formula; symmetry; measured; functional; remark; result
As₂Ba₅OS; Cmc2₁; -; HSE; -; "calculated direct band gap 1.15 eV; calculated E_g^SOC 1.13 eV"
CuFeCm₂O₆; P2₁/c; -; HSE; -; calculated direct band gap 1.84 eV
2H-MoS₂; -; -; HSE; -; "calculated direct band gap 2.12 eV; calculated E_g^SOC 1.44 eV"
Hg2Mo2O7; P-1; -; HSE; -; "calculated direct band gap 3.03 eV; calculated E_g^SOC 3.04 eV; calculated smallest direct gap including spin–orbit coupling (SOC) 3.04 eV"
LaO₉V₃; P2₁/m; -; GW (G0W0 from r2SCAN); -; "calculated direct band gap 4.71 eV; quasiparticle weight at the valence band maximum 0.73; QP weight at the CBM 0.73; calculated E_g^SOC 4.68 eV; calculated smallest direct gap including spin–orbit coupling (SOC) 4.71 eV"
F₈Sn₂Th; C2/m; -; HSE; -; "calculated direct band gap 5.76 eV; calculated E_g^SOC 5.49 eV; calculated smallest direct gap including spin–orbit coupling (SOC) 5.72 eV"
Cs3KAg2As2; Pm; -; HSE; -; "calculated direct band gap 1.60 eV; calculated E_g^SOC 1.59 eV"
CaCuF₅; C2/c; -; HSE; -; calculated direct band gap 3.59 eV
Li₃NpO₄; I4/mmm; -; HSE; -; calculated direct band gap 3.38 eV
C₈H₁₀N₄O₂; P2₁/c; -; r2SCAN+rVV10; -; calculated direct band gap 2.69 eV
YPSe4; P21/c; -; HSE; -; "calculated direct band gap 2.08 eV; calculated E_g^SOC 2.07 eV"
C₇H₁₆ClNO₄; P2₁; -; r2SCAN+rVV10; -; calculated direct band gap 6.11 eV
Rb3Pm2DyO6; C2/m; -; HSE; 4f levels left out; calculated direct band gap 5.00 eV
K2Cu3RuF12; R-3m; -; r2SCAN+U; -; calculated direct band gap 0.79 eV
CaI₄Sn; C2/m; -; HSE; -; "calculated direct band gap 2.92 eV; calculated E_g^SOC 2.63 eV; calculated smallest direct gap including spin–orbit coupling (SOC) 2.75 eV"
KP₅; Pmc2₁; -; HSE; -; "calculated direct band gap 2.00 eV; calculated E_g^SOC 1.95 eV"
Br₄MgNa₂; Cmmm; -; HSE; -; "calculated direct band gap 5.48 eV; calculated E_g^SOC 5.33 eV; calculated smallest direct gap including spin–orbit coupling (SOC) 5.33 eV"
Ag₂CeRb₂Te₄; C2/m; -; HSE; -; "calculated direct band gap 1.01 eV; calculated E_g^SOC 0.61 eV; calculated smallest direct gap including spin–orbit coupling (SOC) 0.86 eV"
CdO₆Sr₂Tc; P1̄; -; HSE; -; calculated direct band gap 1.25 eV
AcAgSeTe; R3̄m; -; HSE; -; "calculated direct band gap 2.04 eV; calculated E_g^SOC 1.75 eV; calculated smallest direct gap including spin–orbit coupling (SOC) 1.78 eV"
Cl₄CoNi; P2/m; -; HSE; -; calculated direct band gap 4.17 eV
weissbergite (S₂SbTl); -; smallest direct gap = 1.69 eV (300 K, reflectivity), band gap = 1.67 eV (direct); HSE; -; "calculated direct band gap 1.88 eV; calculated E_g^SOC 1.82 eV; calculated smallest direct gap including spin–orbit coupling (SOC) 1.82 eV"
Ag₃As₂O₈; P1; -; HSE; -; calculated direct band gap 1.83 eV
GeKScTe₃; P2₁/m; -; HSE; -; "calculated direct band gap 1.28 eV; calculated E_g^SOC 1.07 eV; calculated smallest direct gap including spin–orbit coupling (SOC) 1.09 eV"
C₁₆H₁₁N₃; P1̄; -; HSE; -; "calculated direct band gap 2.52 eV; calculated E_g^SOC 2.51 eV"
C2H3N3S; P21/c; -; HSE; -; "calculated direct band gap 4.55 eV; calculated E_g^SOC 4.54 eV"
BaIrMnO₆; P312; -; HSE; -; calculated direct band gap 1.92 eV
CsRuIO6; P312; -; r²SCAN; -; "calculated direct band gap 0.67 eV; calculated E_g^SOC 0.62 eV"
anti-Ruddlesden-Popper OP₂Sr₄; I4/mmm; -; HSE; -; "calculated direct band gap 1.97 eV; calculated E_g^SOC 1.91 eV"
C₃₀H₃₂N₂O₂S₂Si₂; P1̄; -; HSE; -; "calculated direct band gap 2.44 eV; calculated E_g^SOC 2.44 eV"
Sr3AlHO4; I4/mcm; -; GW (G0W0 from r2SCAN); -; "calculated direct band gap 7.27 eV; quasiparticle weight at the valence band maximum 0.78; QP weight at the CBM 0.85; calculated E_g^SOC 7.27 eV; calculated smallest direct gap including spin–orbit coupling (SOC) 7.27 eV"
AuCl₆CuTl₂; I4/mmm; -; HSE; -; "calculated direct band gap 0.60 eV; calculated E_g^SOC 0.53 eV; calculated smallest direct gap including spin–orbit coupling (SOC) 0.65 eV"